CdTe (F-43m), in uniaxial strain normal to (100), lateral lattice held
functional: r2SCAN
distance between the Cd-Te neighbours that the load stretches most (at 0% tensile strain): 2.838 Å
distance between the Cd-Te neighbours that the load stretches most (at 1.2% tensile strain): 2.849 Å
distance between the Cd-Te neighbours that the load stretches most (at 3% tensile strain): 2.866 Å
distance between the Cd-Te neighbours that the load stretches most (at 6% tensile strain): 2.896 Å
distance between the Cd-Te neighbours that the load stretches most (at 9% tensile strain): 2.925 Å
distance between the Cd-Te neighbours that the load stretches most (at 12% tensile strain): 2.956 Å